DFT results

r²SCAN+rVV10 with independent particles and HSE06's gap predicts that ordered CsBr2.25Cl0.75 (Pm) (gap: HSE06, wavelength: 589, thickness: 500) has a difference in optical absorption threshold between polarizations of 0.33 eV, an absorption coefficient at 589 nm of 0.00 per μm, a maximum theoretical power conversion efficiency (PCE) of a solar absorber layer 500 nm thick of 1.4 %, an independent-particle electronic dielectric constant of 3.95 and an Abbe no. of 10.5. r2SCAN gives PbY3C (Pm-3m) an unscreened plasma frequency ωp from the r²SCAN functional of 3.21 eV, a r2SCAN resistivity of a square wire of width 8 nm at 300 K of 64.5 micro-ohm cm, a Ziman resistivity ρe-ph at T = 77 K (r²SCAN) of 5.17 micro-ohm cm, a r2SCAN relative temperature coefficient of the electron-phonon resistivity, d(ln ρ)/dT, at 300 K of 0.38 % per K, a Drude relaxation time at 300 K (r2SCAN) of 14.2 fs and a maximum-to-minimum directional resistivity ratio from the r²SCAN functional of 1.